Relaxed structures from a DFT study of Fe on Al's site at the As core of the 90° Shockley partial in AlAs (F-43m)

They can include metastable forms and reference structures, such as a clean host or a free molecule. Learned potentials proposed many of the starting structures, and made any amorphous part.

The defect in the dipole's cell (Al287As288Fe, net moment 5 μB), relaxed in r2SCAN:
576
Lattice="19.6482 -19.728 0.0167 22.0094 19.728 -0.0284 0 0 16.0645" pbc="T T T"
Al 22.733 -16.024 0.012
As 15.68 -13.555 0.01
Al 18.009 -12.732 0.01
As 10.991 -10.263 0.023
As 17.98 -10.268 0.007
Al 20.304 -9.449 0.005
As 20.343 -6.986 0.005
As 27.231 -7.003 0.002
Al 22.663 -6.16 0.003
Al 29.541 -6.222 0.025
Al 8.612 -6.122 0.017
As 29.605 -3.753 0.016
As 8.518 -3.667 0.017
As 22.796 -3.696 -0.001
Al 3.814 -2.862 0.009
Al 18.214 -2.868 0
Al 1.099 0.418 0.013
Al 7.93 0.403 0.037
As 35.473 2.833 0.009
As 21.199 2.876 -0.005
Al 23.527 3.716 -0.007
Al 37.8 3.711 -0.015
Al 16.689 3.756 -0.001
As 30.653 6.119 0.039
As 16.756 6.198 0.007
As 23.638 6.174 -0.001
Al 19.051 7.002 0.001
Al 25.966 6.991 0.005
Al 32.99 6.977 0.004
As 12.154 9.421 -0.011
As 19.068 9.454 0.007
As 26.001 9.454 0.001
Al 14.456 10.213 0.029
Al 21.367 10.283 -0.003
Al 28.328 10.283 0.012
As 21.323 12.743 -0.007
As 28.3 12.747 -0.005
Al 16.721 13.481 -0.001
Al 23.631 13.569 -0.011
As 23.511 16.028 -0.024
Al 18.881 16.829 -0.023
As 3.435 -0.416 0.07
Al 30.636 3.636 0.099
As 14.432 12.66 0.078
Al 31.92 -3.023 0.231
Al 13.979 0.614 0.25
As 32.476 -0.613 0.744
Al 11.653 0.605 1.359
As 34.777 -0.618 1.751
As 12.261 -3.574 1.858
As 28.853 -0.475 1.942
Al 24.376 0.429 1.934
As 10.97 2.931 1.92
As 16.976 -16.842 2.013
Al 19.291 -16.013 2.017
As 19.174 -13.556 2.015
As 26.065 -13.526 1.99
Al 14.48 -12.757 2.02
Al 21.487 -12.736 2.013
As 14.477 -10.276 2.014
As 21.452 -10.277 2.011
As 28.337 -10.279 1.997
Al 30.652 -9.529 2.01
Al 9.83 -9.395 2.035
Al 16.815 -9.445 2.017
Al 23.759 -9.45 2.011
As 30.643 -7.094 2.02
As 16.858 -6.976 2.02
As 23.79 -6.992 2.009
As 9.843 -6.903 2.023
Al 19.197 -6.159 2.014
Al 26.099 -6.187 2.006
Al 12.194 -6.057 1.953
As 5.03 -3.668 2.026
As 19.334 -3.696 2.018
As 26.198 -3.723 2
Al 35.149 -3.05 2.018
Al 21.673 -2.859 2.004
Al 28.503 -2.935 2.015
Al 14.705 -2.815 1.986
As 22.027 -0.409 1.986
Al 17.549 0.409 2.032
Al 39.319 0.433 1.969
As 4.226 2.87 1.999
As 17.771 2.87 2.007
As 24.698 2.879 1.992
Al 34.198 3.59 2.021
Al 20.072 3.705 2.008
Al 27.063 3.683 2.002
Al 6.49 3.754 1.962
Al 13.235 3.793 1.97
As 34.15 6.086 2.003
As 13.296 6.23 2.005
As 20.18 6.165 2.01
As 27.144 6.152 2.009
Al 8.714 7.008 1.957
Al 15.604 6.985 2.015
Al 22.488 7.001 2.009
As 15.612 9.429 2.033
As 22.523 9.463 2.008
As 29.517 9.451 2.021
Al 17.907 10.251 2.016
Al 24.84 10.292 2.008
As 17.867 12.705 2.018
As 24.81 12.756 2.001
Al 20.157 13.547 2.002
Al 27.132 13.596 2.005
As 20.036 16.006 1.987
Al 22.324 16.85 1.983
As 21.986 19.304 1.984
Al 32.933 -6.312 2.126
Al 7.357 -2.79 2.059
As 15.274 -0.42 2.063
Al 4.643 0.424 2.054
Al 29.488 6.966 2.05
As 7.023 -0.342 2.178
As 31.766 2.784 2.154
As 32.89 -3.874 2.267
Al 31.081 0.413 2.478
As 11.797 -0.387 3.675
Al 11.204 -2.758 3.928
As 38.113 -0.424 3.918
Al 27.705 0.417 3.897
Al 35.737 0.418 3.887
Al 9.866 3.782 3.949
As 20.442 -16.851 4.023
Al 22.745 -16.024 4.026
As 15.678 -13.564 4.022
As 22.63 -13.568 4.021
Al 18.007 -12.738 4.022
Al 24.929 -12.744 4.014
As 10.993 -10.272 4.035
As 17.981 -10.276 4.02
As 24.885 -10.292 4.016
Al 20.304 -9.455 4.019
Al 27.188 -9.498 4.008
Al 13.319 -9.397 4.014
As 27.185 -7.057 4.015
As 20.345 -6.994 4.017
As 13.34 -6.908 3.993
Al 29.499 -6.342 4.025
Al 22.661 -6.162 4.014
Al 15.7 -6.12 4.026
Al 8.686 -6.004 4.034
As 29.491 -3.921 4.007
As 36.282 -3.774 4.049
As 15.805 -3.654 4.036
As 22.789 -3.702 4.01
As 8.715 -3.489 4.038
Al 3.792 -2.872 4.024
Al 18.189 -2.851 4.023
Al 25.106 -2.879 4.005
As 3.442 -0.42 4.016
As 25.405 -0.422 3.976
Al 1.122 0.423 3.997
Al 14.093 0.392 4.038
Al 20.923 0.422 4.027
As 28.216 2.841 4.032
As 14.326 2.865 3.964
As 21.213 2.876 4.012
As 35.452 2.861 4.009
As 7.564 3.013 3.997
Al 16.623 3.686 4.007
Al 23.54 3.712 4.004
Al 37.795 3.703 3.986
As 16.723 6.145 4.021
As 9.858 6.228 3.959
As 23.651 6.176 4.011
Al 12.155 7.012 4.008
Al 19.025 6.971 4.016
Al 25.98 7.004 4.014
Al 32.992 6.965 4.019
As 12.149 9.449 4.018
As 19.054 9.429 4.019
As 26.024 9.476 4.012
Al 14.463 10.203 4.048
Al 21.355 10.269 4.016
Al 28.355 10.324 4.021
As 21.315 12.729 4.01
As 28.361 12.81 4.008
Al 16.721 13.496 4.034
Al 23.621 13.559 4.006
As 23.496 16.017 3.993
Al 18.879 16.85 3.986
As 18.583 -0.41 4.08
As 30.65 6.113 4.082
As 14.447 12.64 4.093
Al 30.623 3.631 4.15
Al 31.702 -3.047 4.269
Al 8.046 0.613 4.271
As 31.189 -0.626 4.803
Al 10.368 0.602 5.382
As 28.878 -0.62 5.779
As 34.805 -0.482 5.927
Al 39.3 0.422 5.936
As 10.98 2.936 5.936
As 16.957 -16.851 6.024
Al 19.279 -16.024 6.03
As 19.165 -13.565 6.032
As 26.063 -13.526 6.037
Al 14.515 -12.719 6.031
Al 21.481 -12.745 6.03
As 21.444 -10.285 6.029
As 28.338 -10.279 6.018
As 14.493 -10.249 6.019
Al 23.751 -9.46 6.022
Al 30.647 -9.507 6.044
Al 9.831 -9.399 6.042
Al 16.829 -9.437 6.027
As 16.871 -6.976 6.021
As 23.775 -7.005 6.025
As 9.843 -6.907 6.038
Al 19.206 -6.159 6.024
Al 26.084 -6.217 6.025
Al 12.192 -6.058 6.022
As 26.158 -3.763 6.022
As 5.007 -3.7 6.024
As 19.343 -3.701 6.02
As 12.251 -3.571 6.022
Al 28.466 -3.041 6.005
Al 21.68 -2.865 6.02
Al 35.124 -2.947 6.038
Al 7.322 -2.807 6.029
As 22.043 -0.417 6.027
Al 24.358 0.441 6.003
As 4.217 2.875 6.024
As 17.747 2.865 6.019
As 24.683 2.889 6.019
Al 13.267 3.724 5.981
Al 20.062 3.694 6.016
Al 27.034 3.707 6.018
Al 6.49 3.753 6.03
As 13.29 6.178 6.003
As 20.174 6.157 6.023
As 27.135 6.17 6.029
As 34.198 6.164 6.026
Al 8.716 7.003 5.98
Al 15.593 6.968 6.031
Al 22.485 6.99 6.018
As 22.519 9.452 6.021
As 29.512 9.467 6.036
Al 17.907 10.235 6.029
Al 24.836 10.278 6.02
As 17.875 12.687 6.03
As 24.801 12.74 6.012
Al 20.157 13.552 6.016
Al 27.121 13.573 6.01
As 20.036 16.016 5.997
Al 22.326 16.857 5.999
As 22.002 19.316 5.973
As 30.641 -7.068 6.052
Al 32.941 -6.304 6.113
Al 14.666 -2.793 6.062
As 6.748 -0.409 6.103
Al 4.475 0.414 6.062
Al 17.38 0.418 6.072
Al 34.275 3.7 6.052
Al 29.476 6.988 6.065
As 15.608 9.416 6.054
As 32.907 -3.862 6.198
As 14.995 -0.347 6.185
As 31.944 2.835 6.174
Al 32.594 0.456 6.489
As 10.222 -0.405 7.681
Al 10.838 -2.784 7.936
Al 27.944 0.421 7.914
Al 35.96 0.399 7.888
As 20.432 -16.853 8.04
Al 22.733 -16.024 8.044
As 15.68 -13.555 8.042
As 22.632 -13.562 8.039
Al 18.009 -12.732 8.042
Al 24.923 -12.702 8.031
As 17.98 -10.268 8.04
As 24.898 -10.252 8.032
Al 27.209 -9.459 8.025
Al 13.327 -9.424 8.032
Al 20.304 -9.449 8.038
As 13.369 -6.951 8.009
As 20.343 -6.986 8.038
As 27.229 -7.003 8.034
Al 22.663 -6.16 8.034
Al 8.612 -6.122 8.049
Al 15.72 -6.145 8.032
As 29.604 -3.75 8.05
As 36.275 -3.799 8.026
As 8.518 -3.667 8.05
As 15.854 -3.69 8.027
As 22.795 -3.695 8.032
Al 3.814 -2.862 8.042
Al 18.214 -2.868 8.032
Al 25.117 -2.864 8.023
As 18.586 -0.426 8.026
As 25.563 -0.417 7.953
As 38.262 -0.435 7.975
Al 1.099 0.418 8.045
Al 20.903 0.424 8.014
As 35.473 2.833 8.042
As 7.628 2.878 8.011
As 21.199 2.876 8.027
As 28.246 2.862 8.005
As 14.405 3.014 8.016
Al 23.527 3.716 8.026
Al 37.8 3.711 8.018
Al 9.884 3.765 7.951
Al 16.689 3.756 8.031
As 9.854 6.209 7.983
As 16.756 6.198 8.04
As 23.638 6.174 8.032
Al 12.16 6.979 8.013
Al 19.051 7.002 8.033
Al 25.967 6.991 8.038
Al 32.99 6.977 8.037
As 12.153 9.422 8.024
As 19.068 9.454 8.039
As 26.001 9.454 8.033
Al 21.367 10.283 8.03
Al 28.328 10.283 8.045
As 21.323 12.743 8.025
As 28.3 12.747 8.027
Al 16.718 13.48 8.032
Al 23.631 13.569 8.021
As 23.511 16.028 8.008
Al 18.882 16.828 8.01
As 10.991 -10.262 8.055
Al 29.538 -6.22 8.055
As 3.435 -0.416 8.103
Al 7.93 0.403 8.07
Al 30.637 3.637 8.132
As 30.654 6.119 8.071
Al 14.456 10.214 8.062
As 14.427 12.661 8.11
Al 31.919 -3.022 8.263
Al 13.978 0.614 8.283
As 32.476 -0.613 8.776
Al 11.652 0.605 9.392
As 34.777 -0.618 9.783
As 12.261 -3.574 9.89
As 16.976 -16.842 10.045
Al 19.292 -16.013 10.05
As 19.175 -13.556 10.048
As 26.066 -13.526 10.022
Al 21.488 -12.736 10.046
As 14.477 -10.276 10.046
As 21.454 -10.276 10.043
As 28.337 -10.277 10.029
Al 30.65 -9.521 10.045
Al 16.815 -9.445 10.049
Al 23.761 -9.448 10.043
As 23.792 -6.991 10.042
Al 19.197 -6.159 10.047
Al 26.103 -6.185 10.04
Al 12.194 -6.057 9.985
As 26.197 -3.722 10.032
Al 21.673 -2.859 10.036
Al 28.503 -2.936 10.049
Al 14.705 -2.815 10.018
As 28.853 -0.474 9.974
As 22.027 -0.409 10.019
Al 24.376 0.429 9.967
Al 39.318 0.433 10.001
As 4.226 2.87 10.031
As 10.97 2.931 9.953
As 17.771 2.87 10.039
As 24.698 2.879 10.024
Al 20.072 3.705 10.04
Al 27.063 3.683 10.035
Al 6.49 3.754 9.995
Al 13.235 3.793 10.003
As 34.15 6.086 10.035
As 13.296 6.23 10.038
As 20.18 6.164 10.042
As 27.144 6.152 10.042
Al 8.715 7.009 9.989
Al 15.604 6.985 10.047
Al 22.488 7.001 10.041
As 22.523 9.463 10.04
Al 17.907 10.251 10.048
Al 24.84 10.292 10.04
As 17.866 12.705 10.05
As 24.81 12.756 10.033
Al 20.156 13.547 10.035
Al 27.132 13.596 10.037
As 20.036 16.006 10.02
Al 22.324 16.85 10.015
As 21.986 19.305 10.017
Al 14.48 -12.757 10.052
Al 9.83 -9.395 10.067
As 30.627 -7.082 10.06
As 16.858 -6.976 10.053
As 9.843 -6.903 10.055
As 5.03 -3.668 10.058
As 19.334 -3.696 10.051
Al 35.146 -3.051 10.051
Al 7.358 -2.79 10.091
As 15.274 -0.421 10.095
Al 4.643 0.424 10.086
Al 17.549 0.409 10.064
Al 34.198 3.59 10.053
Al 29.488 6.966 10.083
As 15.612 9.429 10.065
As 29.517 9.451 10.054
Al 32.925 -6.314 10.16
As 7.023 -0.342 10.211
As 31.766 2.783 10.187
As 32.887 -3.876 10.299
Al 31.081 0.411 10.511
As 11.797 -0.388 11.708
Al 27.705 0.415 11.93
Al 35.736 0.418 11.919
Al 24.932 -12.742 12.047
As 24.89 -10.287 12.048
Al 27.196 -9.488 12.041
Al 13.318 -9.398 12.047
As 20.346 -6.994 12.049
As 27.206 -7.043 12.047
As 13.339 -6.908 12.026
Al 22.662 -6.162 12.047
As 29.484 -3.953 12.033
As 22.789 -3.702 12.042
Al 25.106 -2.879 12.037
Al 11.204 -2.758 11.96
As 3.442 -0.42 12.048
As 25.404 -0.422 12.008
As 38.112 -0.424 11.951
Al 1.123 0.424 12.03
As 14.326 2.864 11.996
As 21.213 2.876 12.044
As 35.452 2.86 12.041
As 7.565 3.013 12.029
Al 16.624 3.686 12.039
Al 23.54 3.712 12.036
Al 37.796 3.703 12.019
Al 9.866 3.782 11.982
As 9.858 6.229 11.992
As 23.651 6.176 12.043
Al 12.155 7.014 12.04
Al 19.025 6.971 12.048
Al 25.98 7.004 12.046
As 12.149 9.452 12.049
As 26.024 9.476 12.045
Al 21.355 10.269 12.048
As 21.315 12.729 12.042
As 28.361 12.81 12.04
Al 23.621 13.559 12.038
As 23.496 16.017 12.025
Al 18.878 16.85 12.018
As 20.443 -16.85 12.055
Al 22.746 -16.023 12.059
As 15.678 -13.564 12.055
As 22.632 -13.565 12.053
Al 18.007 -12.738 12.054
As 10.993 -10.272 12.067
As 17.982 -10.276 12.052
Al 20.305 -9.455 12.051
Fe 29.51 -6.352 12.064
Al 15.7 -6.121 12.059
Al 8.686 -6.004 12.067
As 36.281 -3.775 12.081
As 15.805 -3.654 12.068
As 8.715 -3.489 12.071
Al 3.793 -2.872 12.057
Al 18.188 -2.851 12.055
As 18.583 -0.409 12.112
Al 14.094 0.391 12.07
Al 20.923 0.422 12.059
As 28.216 2.839 12.065
As 16.723 6.145 12.053
As 30.65 6.112 12.114
Al 32.992 6.965 12.051
As 19.054 9.428 12.051
Al 14.463 10.204 12.08
Al 28.355 10.324 12.054
As 14.444 12.64 12.126
Al 16.718 13.495 12.066
Al 30.623 3.63 12.182
Al 31.692 -3.058 12.301
Al 8.046 0.613 12.303
As 31.188 -0.633 12.835
Al 10.368 0.602 13.414
As 28.877 -0.627 13.809
Al 28.469 -3.051 14.032
As 34.805 -0.483 13.959
Al 24.358 0.441 14.036
Al 39.299 0.422 13.968
As 10.98 2.936 13.968
Al 13.268 3.724 14.013
Al 20.062 3.694 14.048
As 13.291 6.178 14.033
Al 8.717 7.005 14.012
As 24.801 12.74 14.044
Al 20.157 13.552 14.047
Al 27.121 13.573 14.042
As 20.036 16.016 14.029
Al 22.326 16.857 14.031
As 22.002 19.316 14.005
As 16.957 -16.851 14.057
Al 19.28 -16.024 14.062
As 19.166 -13.564 14.064
As 26.064 -13.525 14.07
Al 14.514 -12.719 14.063
Al 21.481 -12.744 14.063
As 21.445 -10.284 14.061
As 28.339 -10.276 14.051
As 14.493 -10.25 14.051
Al 23.753 -9.459 14.054
Al 30.647 -9.501 14.074
Al 9.831 -9.399 14.074
Al 16.828 -9.438 14.059
As 30.634 -7.058 14.079
As 16.871 -6.976 14.053
As 23.777 -7.005 14.057
As 9.842 -6.907 14.071
Al 32.94 -6.307 14.148
Al 19.206 -6.159 14.056
Al 26.089 -6.217 14.056
Al 12.191 -6.058 14.054
As 26.159 -3.764 14.053
As 5.007 -3.7 14.056
As 19.343 -3.701 14.052
As 12.251 -3.571 14.055
Al 21.68 -2.865 14.053
Al 35.121 -2.949 14.069
Al 7.322 -2.807 14.062
Al 14.666 -2.793 14.095
As 6.748 -0.409 14.135
As 22.042 -0.417 14.059
Al 4.475 0.414 14.095
Al 17.38 0.418 14.104
As 4.217 2.876 14.057
As 17.747 2.865 14.052
As 24.682 2.889 14.052
Al 27.034 3.707 14.051
Al 34.275 3.699 14.083
Al 6.49 3.754 14.062
As 20.174 6.157 14.055
As 27.135 6.17 14.061
As 34.197 6.163 14.058
Al 15.593 6.968 14.063
Al 22.485 6.99 14.051
Al 29.476 6.988 14.098
As 15.609 9.416 14.085
As 22.519 9.452 14.053
As 29.512 9.466 14.068
Al 17.907 10.235 14.061
Al 24.836 10.278 14.052
As 17.875 12.687 14.061
As 32.904 -3.865 14.229
As 14.995 -0.347 14.218
As 31.943 2.832 14.205
Al 32.592 0.452 14.521
As 10.222 -0.405 15.713
Al 27.944 0.419 15.946
Al 35.96 0.398 15.92
As 13.369 -6.951 16.041
Al 10.838 -2.784 15.968
As 25.563 -0.418 15.985
As 38.262 -0.434 16.007
Al 20.903 0.424 16.046
As 7.628 2.878 16.043
As 28.246 2.86 16.036
As 14.405 3.014 16.047
Al 9.884 3.765 15.983
As 9.854 6.209 16.014
Al 12.16 6.979 16.042
As 20.432 -16.853 16.073
As 22.633 -13.562 16.071
Al 24.923 -12.702 16.064
As 24.898 -10.252 16.064
Al 27.209 -9.459 16.058
Al 13.327 -9.424 16.064
Al 15.72 -6.146 16.064
As 36.275 -3.799 16.057
As 15.854 -3.69 16.06
Al 25.118 -2.865 16.055
As 18.586 -0.426 16.058
